{"formula": "Re20Zn3Al7", "sg": "P4/mmm", "case": "partner: MgO(001)", "xc": "r2SCAN+rVV10", "r2SCAN+rVV10 work of adhesion to MgO(001) [J/m^2]": 2.85, "adhesion-to-cohesion ratio for contact with MgO(001) at the r²SCAN-rVV10 level": 0.56}
{"formula": "Al5TiO9", "sg": "P-1", "xc": "r2SCAN meta-GGA", "atomic volume [Å³ per atom]": 8.8}
{"formula": "R-3c LaAlO3(11-20) on I-42d CuBS2(101)", "xc": "r2SCAN+rVV10", "work of separation per unit area [J/m^2]": 1.14, "minimum interfacial distance [Å]": 1.92, "interface dipole [eV]": -0.673}
{"formula": "Ta (110)/MgTiO3 (10−14) interface", "xc": "r2SCAN+rVV10", "interlayer distance at the interface [Å]": 1.41}
{"formula": "ScTi14Re5OsB18", "sg": "Amm2", "xc": "r2SCAN meta-GGA", "shear elastic modulus [GPa]": 185, "modulus of elasticity [GPa]": 447}
{"formula": "LiF (100) (Fm-3m) on top of InSe (0001) (R3m)", "xc": "r2SCAN+rVV10", "work of separation per unit area [J/m^2]": 0.204, "minimum interfacial distance [Å]": 3.10, "interface dipole [eV]": 0.187}
{"formula": "Al2O3 (0001) (R-3c) on top of CaSnO3 (0001) (R-3)", "xc": "r2SCAN+rVV10", "work of separation per unit area [J/m^2]": 1.99, "minimum interfacial distance [Å]": 1.84, "interface dipole [eV]": 1.98}
{"formula": "PbF2 (111) (Fm-3m) on top of Ag2BaSnS4 (100) (I222)", "xc": "r2SCAN+rVV10", "work of separation per unit area [J/m^2]": 0.688, "minimum interfacial distance [Å]": 2.53, "interface dipole [eV]": -0.350}
{"formula": "CsZr2N3", "sg": "P-3m1", "xc": "r2SCAN meta-GGA", "density [g/cc]": 6.32, "formation energy ΔEcp relative to the most competing phases [meV atom⁻¹]": -3, "cohesive energy Ec [eV per atom]": 5.83}
{"formula": "NaBr (100) (Fm-3m) on top of Cu2CdGeTe4 (001) (I-42m)", "xc": "r2SCAN+rVV10", "work of separation per unit area [J/m^2]": 0.308, "minimum interfacial distance [Å]": 2.63, "interface dipole [eV]": -0.693}
{"formula": "F-43m CdTe(110) on P42/mmc PtS(110)", "xc": "r2SCAN+rVV10", "work of separation per unit area [J/m^2]": 0.725, "minimum interfacial distance [Å]": 2.52, "interface dipole [eV]": -0.639}
{"formula": "Ge2ON2 (110) (Cmc21) on top of SiO2 (10-10) (P3221)", "xc": "r2SCAN+rVV10", "minimum interfacial distance [Å]": 1.75}
{"formula": "LaPt2 (110) (Fd-3m) on top of B6O (01-12) (R-3m), lattice match 2", "xc": "r2SCAN+rVV10", "minimum interfacial distance [Å]": 2.14, "interface dipole [eV]": -1.77}
{"formula": "Al (110) (Fm-3m) on top of KTaO3 (110) (Pm-3m), lattice match 2", "xc": "r2SCAN+rVV10", "remark": "this method failed a lab check: work of separation", "work of separation per unit area [J/m^2]": 1.51}
{"formula": "LiCl (100) (Fm-3m) on a Sb2S3 (100) (Pnma) substrate", "xc": "r2SCAN+rVV10 with HSE06 band edges", "valence band lineup (LiCl measured from Sb2S3) [eV]": -2.03, "conduction band lineup (LiCl measured from Sb2S3) [eV]": 4.08}
{"formula": "R-3 CaSnO3(10-14) on F-43m SiGe(110)", "xc": "r2SCAN+rVV10 with HSE06 band edges", "valence band lineup (CaSnO3 measured from SiGe) [eV]": -3.68, "conduction band lineup (CaSnO3 measured from SiGe) [eV]": 0.112}
{"formula": "Fm-3m NaI(100) on Amm2 BaTiO3(100)", "xc": "r2SCAN+rVV10", "work of separation per unit area [J/m^2]": 0.412, "minimum interfacial distance [Å]": 2.47, "interface dipole [eV]": 0.256}
{"formula": "WTe3O12", "sg": "R-3", "xc": "r2SCAN+rVV10", "calculated energy gap [eV]": 2.78}
{"formula": "Ba2Nb5O9 (001) (P4/mmm) on top of InN (11-20) (P63mc)", "xc": "r2SCAN+rVV10", "remark": "this method failed a lab check: work of separation", "work of separation per unit area [J/m^2]": 1.96}
{"formula": "1L TiS3 on an Y (10-10) electrode", "xc": "r2SCAN+rVV10", "remark": "the sheet didn't stay whole", "work of adhesion W_adh for rigid separation [J/m^2]": 11.5, "equilibrium interlayer distance deq [Å]": -0.324, "work function Φ of the contact [eV]": 3.42, "vacuum level shift on adding the 2D layer [eV]": 1.38}
{"formula": "TiO2 (110) (P42/mnm) on a CuInSe2 (101) (I-42d) substrate", "xc": "r2SCAN+rVV10 with HSE06 band edges", "valence band lineup (TiO2 measured from CuInSe2) [eV]": -2.49, "conduction band lineup (TiO2 measured from CuInSe2) [eV]": 0.147}
{"formula": "InSe (0001) (P63/mmc) on a Si (111) (Fd-3m) substrate", "xc": "r2SCAN+rVV10 with HSE06 band edges", "valence band lineup (InSe measured from Si) [eV]": 0.876, "conduction band lineup (InSe measured from Si) [eV]": 0.882}
{"formula": "Fm-3m LiF(100) on P-3m1 La2O3(0001)", "xc": "r2SCAN+rVV10 with HSE06 band edges", "valence band lineup (LiF measured from La2O3) [eV]": -3.11, "conduction band lineup (LiF measured from La2O3) [eV]": 3.46}
{"formula": "AlSb (110) (F-43m) on a CuI (110) (F-43m) substrate", "xc": "r2SCAN+rVV10 with HSE06 band edges", "valence band lineup (AlSb measured from CuI) [eV]": 0.762, "conduction band lineup (AlSb measured from CuI) [eV]": -0.239}